DFT results

Crystal	System	Method	Remark	Result
reaction Zr(N(CH3)2)3(Cp)* → Zr(CH3NCH2)(N(CH3)2)2(Cp)* + H* on Si-terminated ZrSi2(021) (axes c < a < b)	-	r2SCAN+rVV10//rev-vdW-DF2	the same calculation in rev-vdW-DF2 missed its lab check; no saddle was found on the path	E_a along the proposed path (from the adsorbed reactant) 0.88 eV; peak energy of the proposed reaction pathway with respect to the gaseous reactant -0.63 eV
elementary step MoO₂Br₂* → MoOBr₂* + O* on Al-covered Mo(110) with 14.3 preadsorbed Al atoms per nm²	in-plane cell area 1.12 nm²	RPBE//rev-vdW-DF2	an adsorbed state may be short-lived; it may split as it lands; the barrier may be far too high, as the top wasn't joined to the reactant; no saddle, as the path falls straight to the products	E_a along the proposed path (from the adsorbed reactant) 0.37 eV
reaction AlH(Cp)* → Al(Cp)* + H* on Al/Cu-terminated θ-CuAl2(101)	-	rev-vdW-DF2	this method missed its lab check; no saddle, as the path falls straight to the products	E_a along the proposed path (from the adsorbed reactant) 0.20 eV
the reaction Ru(cod)(CO)3* → Ru(cod)(CO)2* + CO* on Ru(0001) precovered with 1.3 cod per nm²	1.59 nm² cell, cod: 1,5-cyclooctadiene	optB88-vdW//rev-vdW-DF2	the same calculation in rev-vdW-DF2 missed its lab check on clean surfaces' barriers; an adsorbed state may be short-lived; no saddle, as the path falls straight to the products; the top lies below the separated reactants or products	E_a along the proposed path (from the adsorbed reactant) -0.05 eV
bond-breaking step that turns adsorbed CH₂CH into adsorbed C₂H₂ plus hydrogen adatom on Si/Ti-terminated Ti₅Si₃(0001)	-	optB88-vdW//rev-vdW-DF2	the same calculation in rev-vdW-DF2 missed its lab check; the program warned about an electronic state; no saddle, as the path falls straight to the products	E_a along the proposed path (from the adsorbed reactant) 0.00 eV
SiHOC(CF₃)(CHC(CF₃)(O))(ads) → SiOC(CF₃)(CHC(CF₃)(O))(ads) + H(ads) on Ir(100)	-	rev-vdW-DF2	this method missed its lab check; the barrier may be far too high, as the top wasn't joined to the reactant; no saddle, as the path falls straight to the products	E_a along the proposed path (from the adsorbed reactant) 0.83 eV